Computed values

compound & symmetry & functional & result \\
\hline
C12H12Br6N6Re & P-1 & r2SCAN+rVV10 & electron DOS effective mass 7.6 m0; electron effective density of states (Nc) at 300 K 5.3e+20 cm^-3; energy difference from the first conduction band to the next with the same spin 0.00 eV; hole DOS mass mdh 13 m0; hole effective density of states (Nv) at 300 K 1.2e+21 cm^-3; valence-band separation Ev1 − Ev2 within the VBM spin channel 0.08 eV \\
γ-MnO(OH) & P2_1/c, #14 & r2SCAN+U & electron DOS effective mass 4.7 m0; electron effective density of states (Nc) at 300 K 2.6e+20 cm^-3; energy difference from the first conduction band to the next with the same spin 0.00 eV; mh 4.7 m0; hole DOS mass mdh 4.8 m0; hole effective density of states (Nv) at 300 K 2.7e+20 cm^-3 \\
C10H8CoN14 & C2/c, #15 & r2SCAN+rVV10 & electron DOS effective mass 18 m0; electron effective density of states (Nc) at 300 K 1.9e+21 cm^-3; energy difference from the first conduction band to the next with the same spin 0.38 eV; mh 41 m0; effective hole mass in the layer plane 40 m0; hole DOS mass mdh 11 m0 \\
C13H18N2O3Sn & P-1 & r2SCAN+rVV10 & electron DOS effective mass 6.6 m0; electron effective density of states (Nc) at 300 K 4.3e+20 cm^-3; energy offset of the second conduction band from the first 0.07 eV; mh 6.2 m0; hole DOS mass mdh 6.8 m0; hole effective density of states (Nv) at 300 K 4.5e+20 cm^-3 \\
C34H30N4O12 & P-1, #2 & r2SCAN+rVV10 & electron DOS effective mass 7.7 m0; electron effective density of states (Nc) at 300 K 5.3e+20 cm^-3; energy offset of the second conduction band from the first 0.38 eV; mh 10 m0; hole DOS mass mdh 8.4 m0; hole effective density of states (Nv) at 300 K 6.1e+20 cm^-3 \\
LiSr2CoN2 & P42/mnm & r2SCAN & electron DOS effective mass 0.49 m0; electron effective density of states (Nc) at 300 K 8.7e+18 cm^-3; energy difference from the first conduction band to the next with the same spin 0.50 eV; E_CBM(opposite spin) − E_CBM 0.12 eV; mh 7.5 m0; hole DOS mass mdh 7.5 m0 \\
Zn2AlSb(OH)12 & P-3 & r2SCAN+rVV10 & electron DOS effective mass 0.49 m0; electron effective density of states (Nc) at 300 K 8.7e+18 cm^-3; energy offset of the second conduction band from the first 1.69 eV; mh 2.5 m0; hole DOS mass mdh 5.7 m0; hole effective density of states (Nv) at 300 K 3.4e+20 cm^-3 \\
CsHgF6 (cesium mercury fluoride) & C2/m, #12 & r2SCAN & electron DOS effective mass 8.4 m0; electron effective density of states (Nc) at 300 K 6.1e+20 cm^-3; energy difference from the first conduction band to the next with the same spin 0.34 eV; mh 13 m0; hole DOS mass mdh 13 m0; hole effective density of states (Nv) at 300 K 1.2e+21 cm^-3 \\